First-principles data

r²SCAN gives tetragonal KNaPrNbO₅ in #129 a shear modulus of 39 GPa and a Young's modulus of 102 GPa.
r2SCAN+rVV10 gives CoIn3 in P42/mnm a shear modulus of 51 GPa and a Young's modulus of 128 GPa.
r2SCAN+rVV10 predicts that K4Hf5O12 in P-3m1 has a shear modulus of 67 GPa and a Young's modulus of 175 GPa.
r²SCAN predicts that orthorhombic HoRuGe in #62 has a shear modulus of 52 GPa and a Young's modulus of 139 GPa.
r2SCAN+rVV10 gives hexagonal BTe in #194 a shear modulus of 33 GPa and a Young's modulus of 79 GPa.
r²SCAN gives orthorhombic Ru₂Ir₂PtB₅ in #44 a shear modulus of 120 GPa and a Young's modulus of 314 GPa.
r²SCAN predicts that Pd3B in Pnma has a shear modulus of 56 GPa and a Young's modulus of 154 GPa.
PBEsol predicts that tetragonal ZrNbSn in #139 has a shear modulus of 43 GPa and a Young's modulus of 117 GPa.
r2SCAN+rVV10 predicts that trigonal SrZn₂Sb₂ in #164 has a shear modulus of 17 GPa and a Young's modulus of 47 GPa.
r2SCAN+U gives Cu23MgO24 in P-1 a shear modulus of 36 GPa and a Young's modulus of 97 GPa.
PBEsol gives cubic Co₇Pt in #225 a shear modulus of 115 GPa and a Young's modulus of 299 GPa.
r²SCAN gives tetragonal Cr₃GaN in #115 a shear modulus of 68 GPa and a Young's modulus of 173 GPa.
r²SCAN gives monoclinic MnFe₅Al₄ in #12 a shear modulus of 57 GPa and a Young's modulus of 148 GPa.
r2SCAN+rVV10 gives monoclinic ordered K₀.₅Na₁.₅Ga₂Se₃ in #12 a shear modulus of 21 GPa and a Young's modulus of 51 GPa.
r²SCAN predicts that triclinic TlCu₇Ga₈O₁₆ in #1 has a shear modulus of 27 GPa and a Young's modulus of 70 GPa.
r2SCAN+rVV10 predicts that monoclinic ZnIn₂TeS₃ in #10 has a shear modulus of 18 GPa and a Young's modulus of 47 GPa.
r2SCAN+rVV10 predicts that cubic ordered Mg₀.₇₅Cd₀.₂₅Se in #215 has a shear modulus of 16 GPa and a Young's modulus of 44 GPa.
r2SCAN+rVV10 gives rhombohedral CdAlSbSe in #160 a shear modulus of 23 GPa and a Young's modulus of 61 GPa.
LDA gives tsumoite (BiTe) a shear modulus of 25 GPa and a Young's modulus of 64 GPa.
r2SCAN+rVV10 predicts that Ca2Pd3Al in R-3m has a shear modulus of 39 GPa and a Young's modulus of 104 GPa.
r2SCAN+rVV10 predicts that tetragonal Y₅GeS₄ in #87 has a shear modulus of 58 GPa and a Young's modulus of 144 GPa.
r2SCAN+rVV10 gives monoclinic Cu₂ZnGeTe₂S₂ in #5 a shear modulus of 31 GPa and a Young's modulus of 81 GPa.
r²SCAN gives tetragonal LaMgSn₂ in #121 a shear modulus of 37 GPa and a Young's modulus of 92 GPa.
r2SCAN+U predicts that Ca12Fe8Zr8SnSi3O48 in I-4 has a shear modulus of 62 GPa and a Young's modulus of 159 GPa.